{"formula": "Hf4BO3", "sg": "Pm-3m", "case": "on the lattice of Hf4BN3", "xc": "SevenNet-0 (machine-learned potential)", "bulk elastic modulus [GPa]": 268}
{"formula": "PtCo2PdNi4", "sg": "Pmmm", "xc": "MACE-MPA-0 (machine-learned potential)", "volume per atom [A^3/atom]": 12.2}
{"formula": "InGaWO6", "sg": "P-31c", "xc": "vdW-DF-cx", "computed minimum direct band gap [eV]": 2.759}
{"formula": "AlP", "sg": "P6_3/mmc", "xc": "DFT (LDA)", "volume per atom [A^3/atom]": 19.0}
{"formula": "CoNi5", "sg": "C2/m", "case": "-1% biaxial strain in the (001) plane", "xc": "PET-OMat-S (machine-learned potential)", "E_strain [meV/atom]": 2.969, "mean in-plane stress (negative in compression) [GPa]": -4.527}
{"formula": "CdZrF6", "sg": "R-3", "xc": "hybrid DFT (HSE06)", "volume per atom [A^3/atom]": 19.1}
{"formula": "BaTiSe3", "sg": "P3m1", "xc": "DFT-PBEsol", "volume per atom [A^3/atom]": 26.1}
{"formula": "CePd2In", "sg": "Fm-3m", "xc": "PBEsol+SOC", "magnetic moment [μB/atom]": 0.09}
{"formula": "BaAuSn", "sg": "Pnma", "xc": "hybrid DFT (HSE06)", "remark": "doubtful: it includes the strain energy of another functional's geometry", "E_form [eV per atom]": -0.69}
{"formula": "ReZr2S2Se4", "sg": "P3m1", "xc": "rev-vdW-DF2", "volume per atom [A^3/atom]": 23.2}
{"formula": "BaAu2Pb2", "sg": "P2_1/m", "xc": "DFT (r2SCAN)", "DOS within ~0.2 eV of EF [states/eV per atom]": 0.445}
{"formula": "Sr4Al5Cd", "sg": "Amm2", "xc": "DFT-PBEsol", "E_form [eV per atom]": -0.19}
{"formula": "VRuPd2", "sg": "P4/mmm", "xc": "TM", "computed energy band gap [eV]": 0.00}
{"formula": "Sn2Pb3STe4", "sg": "C2/m", "xc": "DFT-PBEsol", "volume per atom [A^3/atom]": 30.8}
{"formula": "Ga5Te6", "sg": "C2/m", "xc": "DFT-PBEsol", "ΘD (elastic) [K]": 226.9}
{"formula": "Fe5Si", "sg": "P-62m", "case": "+0.5% biaxial strain in the (0001) plane", "xc": "OFR2", "magnetic moment [μB/atom]": 0.81}